DFT results

## NiCo2O4 in I41/amd, Al-for-Ni substitution, 1 in 4
BEEF-vdW results
N(E) within ~0.4 eV of E_F: 0.428 states/eV per atom
spin polarization around the Fermi energy: -75.69 %
net spin magnetization integrated over the cell: 5.002 μ_B
largest local magnetic moment (spin contribution): 1.305 μ_B

## NiNb2S6 in C2/m, neutral S interstitial, 27-atom cell
r2SCAN+rVV10 results
N(E) within ~0.4 eV of E_F: 0.205 states/eV per atom

## Sr2Pd3CuZn4 in P-4m2
PBEsol results
N(E) within ~0.4 eV of E_F: 0.379 states/eV per atom

## La6SiP2S3 in C2/m, neutral Si-on-P antisite, 36-atom cell
vdW-DF3-opt2 results
N(E) within ~0.4 eV of E_F: 0.324 states/eV per atom

## PtZn7 in Fm-3m
rev-vdW-DF2 results
N(E) within ~0.4 eV of E_F: 0.265 states/eV per atom

## Zr2IrPtSi2 in Pmn21
rev-vdW-DF2 results
N(E) within ~0.4 eV of E_F: 0.485 states/eV per atom

## B3NPAs in Cm, neutral N antisite on the As site, 24-atom cell
OFR2 results
N(E) within ~0.4 eV of E_F: 0.078 states/eV per atom

## Rh2ZnB in P21/m, neutral Rh antisite on the Zn site, 32-atom cell
PBEsol results
N(E) within ~0.4 eV of E_F: 0.469 states/eV per atom

## Bi2Te3-type In2Te3 in R-3m, Al substituting for In, 1 in 14
LDA results
N(E) within ~0.4 eV of E_F: 0.385 states/eV per atom

## Hf2PdNi3Al2 in P-4m2, neutral Pd antisite on the Ni site (site 1 of 3), 32-atom cell
SG4 results
N(E) within ~0.4 eV of E_F: 0.626 states/eV per atom

## Hf2SnSb3 in P-4m2, neutral Sb vacancy (5-fold site), 24-atom cell
HSE06 results
N(E) within ~0.4 eV of E_F: 0.263 states/eV per atom

## HfZr2Ti4N7 in R3m
HSEsol results
N(E) within ~0.4 eV of E_F: 0.304 states/eV per atom